Simulation summary

hexagonal Au₂Al₂Sn [P6₃/mmc] | r2SCAN | ΔEf: -0.3 eV/atom
tetragonal Ba₄SnS₅ [I4/m] | r2SCAN+rVV10 | ΔEf: -2.0 eV/atom
orthorhombic TaZnAl (100) surface [Amm2] | r2SCAN | surface energy: 2.0 J/m2
MgZrO3 [R3c], (01-12) surface | r2SCAN (remark: may be polar) | surface energy: 1.9 J/m2
MnIr3 [P63/mmc], neutral Mn vacancy, Mn-rich | r2SCAN | formation enthalpy: 3.0 eV
scheelite-type SmAsO₄, ion: H, by: interstitial, directions: 3 | a search for hops corrected in HSE06 (with a learned potential, which alone relaxed some or all structures) | HSE06 hydrogen interstitial migration energy for three-dimensional diffusion: 0.464 eV
cubic Nb₄Fe₂N [Fd-3m], neutral vacant nitrogen site (VN) | r2SCAN | M_tot(with vacancy) − M_tot(pristine): 0.02 Bohr magnetons
monoclinic Sr₈Rh₁₆B₁₆O [C2], spin polarization neglected | r2SCAN | ΔEf: -0.7 eV/atom
SrNH [Pnma] | r2SCAN | magnetic moment: 0.0 μ_B/atom
rhombohedral RbScSe₂ [R-3m] | r2SCAN+rVV10 | shear modulus of elasticity: 28 GPa | Young's modulus: 71 GPa
tetragonal rutile SnO₂, cobalt-on-tin substitution (CoSn) | r2SCAN, against HSE06's band edges | donor CTL below the CB minimum: 2.05 eV | acceptor level above the VBM: 1.99 eV | trap depth of the deepest defect level, relative to the nearest band edge: 0.85 eV | photon energy ħω_max at the maximum of the defect emission band: 1.54 eV | classical energy barrier to non-radiative capture at the defect: 1.18 eV
Ni2Co3O8 [C2/m], (001) surface | r2SCAN | electron work function: 5.4 eV
tetragonal CdMoTeO₆ (001) surface [P-42₁m] | r2SCAN+rVV10 | surface energy: 0.3 J/m2
VNi47Ge16 [I4/mmm] | r2SCAN | cell volume per atom: 11 Å³/atom
cubic Ti₆HgBi (221) surface [Pm-3] | r2SCAN | electron work function: 3.7 eV
monoclinic Y₇ZnIn₈Te₁₆ [Cm] | HSEsol | cell volume per atom: 32 Å³/atom
zinc blende BePo | r2SCAN | ΔEf: -0.1 eV/atom
tetragonal HfW₂ [I4/mmm] | r2SCAN | magnetic moment: 0.0 μ_B/atom
orthorhombic NaScP₂S₆ (010) surface [Fdd2] | r2SCAN | surface energy: 0.3 J/m2
monoclinic AgSn₃Te₄ [P2/c] | r2SCAN+rVV10 | calculated density: 6.88 g cm⁻³ | decomposition energy ΔEd (compound minus competing phases): 18 meV atom⁻¹ | cohesive energy per atom: 3.18 eV/atom | total DOS at the Fermi energy: 0.43 per eV per atom
MnP-type FeAs [Pnma] | r2SCAN+rVV10 | calculated density: 7.90 g cm⁻³ | cohesive energy per atom: 4.13 eV/atom | total DOS at the Fermi energy: 0.077 per eV per atom [observed: density = 7.83 g/cm³ (298 K)]
triclinic ordered Ag₂Ge₀.₈₇₅Si₀.₁₂₅O₃ (1-13) surface [P1] | r2SCAN | surface energy: 0.6 J/m2
rhombohedral ordered MgSe₀.₈S₀.₂ [R-3m] | r2SCAN+rVV10 | calculated density: 3.96 g cm⁻³ | decomposition energy ΔEd (compound minus competing phases): 8 meV atom⁻¹ | cohesive energy per atom: 3.81 eV/atom
orthorhombic La₃CO₂ [Immm] | r2SCAN | calculated density: 6.93 g cm⁻³ | decomposition energy ΔEd (compound minus competing phases): -3 meV atom⁻¹ | cohesive energy per atom: 6.35 eV/atom | total DOS at the Fermi energy: 0.26 per eV per atom